{"compound": "amorphous HfO₂ surface bearing 6.7 OH groups per nm²", "system": "reaction C6H5FN* + H* → FC6H4NH2 at a full inhibitor layer of FC6H4NH2 (bound by FC6H4NH2 + OH* → C6H5NF* + H2O; 3.3 per nm²), slab cell with a surface area of 1.19 nm²", "method": "transition-state theory on ωB97M-V//r2SCAN+rVV10", "remark": "r2SCAN+rVV10 missed its lab check on layers' densities and losses; one patch of a glass that a learned potential made; with estimated vibrations", "log10 of the net rate per site in s⁻¹, ignoring competing reactions (150 °C)": -1.9, "log10 of the net rate per site in s⁻¹, ignoring competing reactions (250 °C)": 1.4, "log10 of the net rate per site in s⁻¹, ignoring competing reactions (350 °C)": 3.4, "log10 of the net rate per site in s⁻¹, ignoring competing reactions (450 °C)": 4.8}
{"compound": "amorphous SiO₂ surface bearing 4.1 OH groups per nm²", "system": "reaction O-H* + Ir(MeCp)(chd) → O-Ir(MeCp)(chd·H)* (Ir(MeCp)(chd) = (1,3-cyclohexadiene)(methylcyclopentadienyl)iridium) at a full inhibitor layer of (dimethylamino)trimethylsilane (bound by SiMe3(NMe2) + H* → SiC3H9* + C2H7N; 2.8 per nm²), less one molecule per cell,, supercell area 1.45 nm², p_gas = 10 Pa", "method": "transition-state theory on optB88-vdW//r2SCAN+rVV10", "remark": "not checked against measurements; one patch of a glass that a learned potential made; the product can fall back, so it assumes a further step that takes 1 s; the slab has a lower form; with estimated vibrations", "log10 of the net rate per site in s⁻¹, ignoring competing reactions (150 °C)": -20.3, "log10 of the net rate per site in s⁻¹, ignoring competing reactions (250 °C)": -19.4, "log10 of the net rate per site in s⁻¹, ignoring competing reactions (350 °C)": -18.7}
{"compound": "clean (110) facet of W", "system": "reaction MoCl5 → MoCl4* + Cl* at a full inhibitor layer of CF3C2H4SH (bound by CF3C2H4SH → C3H4SF3* + ½ H2; 6.1 per nm²), supercell area 1.48 nm², p_gas = 10 Pa", "method": "transition-state theory on rev-vdW-DF2//r2SCAN+rVV10", "remark": "not checked against measurements; an inhibitor lifts off the surface, over an unknown barrier; from a constrained structure, not a true saddle; includes a rearrangement of the surface; the final products' energy is unknown; the inhibitors move aside, over an unknown barrier; the top may be a constrained point on the way into the layer; with estimated vibrations", "log10 of the net rate per site in s⁻¹, ignoring competing reactions (250 °C)": -36.1, "log10 of the net rate per site in s⁻¹, ignoring competing reactions (400 °C)": -28.4, "log10 of the net rate per site in s⁻¹, ignoring competing reactions (550 °C)": -23.4}